Computed values

crystal & case & functional & remark & carrier fraction in layer 1 (counted from the bottom) at 0.3×10¹³ cm⁻² hole doping & carrier fraction in layer 2 (counted from the bottom) at 0.3×10¹³ cm⁻² hole doping & carrier fraction in layer 3 (counted from the bottom) at 0.3×10¹³ cm⁻² hole doping & fractional carrier population of layer 1 from the bottom at an n-type doping of 0.3×10¹³ cm⁻² & fractional carrier population of layer 2 from the bottom at an n-type doping of 0.3×10¹³ cm⁻² & fractional carrier population of layer 3 from the bottom at an n-type doping of 0.3×10¹³ cm⁻² \\
\hline
AbA/BcB/CaC-stacked 3-layer WSe2 & stacking listed bottom to top, anions in uppercase, symmetric dual-gate doping, electronic temperature 300 K, fixed atomic positions & r2SCAN+rVV10 & not checked against measurements & 0.16 & 0.57 & 0.28 & 0.38 & 0.45 & 0.17 \\
a 3-layer stack of MoSe2 in AbA BcB AbA stacking & sites lettered from the bottom, anions in capitals, doped by two symmetric gates, carriers at 300 K, atoms held fixed & r2SCAN+rVV10 & not checked against measurements & 0.20 & 0.61 & 0.20 & 0.31 & 0.38 & 0.31 \\